[r2SCAN + T-matrix and Boltzmann transport] 3C-SiC, gallium-on-carbon substitution, charge state +2, 3 unpaired electrons, free-carrier scattering neglected (remark: this method missed its lab check on dopants that give free carriers; the defect's scattering is probably a little low; leaves out scattering by the defect's spin or reorientation; may not be converged in the phonon mesh): defect concentration nd that lowers κL by 10% at 300 K = 2.2e+18 per cm³, defect concentration nd that lowers κL by 50% at 300 K = 5.8e+19 per cm³
[DFT-r2SCAN] Hf₀.₅Zr₀.₅O₂:N in the monoclinic P21/c phase, N on 3.12% of the anion sublattice, compensating V_O on 1.56% of sites, polar-phase (001) in-plane lattice, ε∥ = 0%, this phase in its lowest-energy epitaxial orientation, single quasirandom Hf₁₆Zr₁₆O₆₁N₂ supercell (remark: not checked against measurements): mean static dielectric constant at fixed strain = 18.9, zero-frequency out-of-plane permittivity, strain-clamped, with the long axis along the film normal and an in-plane twofold axis = 16.3, mean electronic dielectric constant = 4.80, smallest principal static relative permittivity, strain-clamped = 15.9, ε2^S (static, ε1^S ≤ ε2^S ≤ ε3^S, principal values) = 20.1, largest principal static relative permittivity ε^S = 20.5